First-principles data

Formula, Space group, expt., Method, Spontaneous magnetization [T], Spin polarization ratio at the Fermi level [%]
PuCuPF, P4/nmm, -, r2SCAN, 0.94, 79
C2CsNiO6, #15, -, r2SCAN+U, 0.086, 100
Fe3Al (triiron aluminide), #166, Fe3Al (phase not stated): saturation magnetisation = 1.4 T (13 wt% Al), r2SCAN, 1.81, -34
CsCeSeF2, Cmcm, -, r2SCAN+rVV10, 0.088, 97
Ti6Co5Zn, Immm, -, r2SCAN, 0.30, 60
CoIr5Ga6, Cmmm, -, r2SCAN, 0.067, 29
Ba2Cu3RhF12, R-3m, -, r2SCAN+U, 0.089, -100
Co4Ge5, #116, -, r2SCAN, 0.001, -14